DFT results

the reaction SiHBr* → SiBr* + H* on Si-terminated tetragonal MoSi2(112)
functional: rev-vdW-DF2
remark: not checked against measurements; the surface itself rearranges
reaction energy (each species adsorbed separately): -0.16 eV

Pca2₁ Hf0.5Zr0.5O2 with Ca on 6.25% and W on 6.25% of the cation sites, stress-free, one quasi-random Hf14Zr14Ca2W2O64 cell, single domain, axis 1 the long one and 3 along the polarization as counted from fluorite
functional: r2SCAN
remark: not checked against measurements
piezoelectric constant d33: -2.0 pm/V
piezoelectric constant d31: -6.4 pm/V
piezoelectric constant d32: -2.1 pm/V
piezoelectric constant d15: -4.6 pm/V
piezoelectric constant d24: 8.0 pm/V
piezoelectric constant d33,f of a clamped film (along c): -4.28 pm/V

gaseous RuOCl3⁻, singlet, anion of: trichlorooxoruthenium
functional: ωB97M-V//ωB97X-D3(BJ)
electronic energy of the triplet relative to the singlet: 0.56 eV

AlN(0001), with three F for every four top Al atoms, Al atom (in AlCl2; bonded to 2 Cl, and to 2 F of the surface) of reacted AlCl3 (split into AlCl2 (on Al and F) and Cl (on Al)), coverage 1.00 per nm²
functional: r2SCAN ΔSCF on r2SCAN+rVV10 geometries
remark: its lab check passed, but had no case like this; the slab has an unscreened polarization field; other products may be lower
final-state (screening) part of the Al 2p3/2 shift (relative to the substrate's own line): 0.83 eV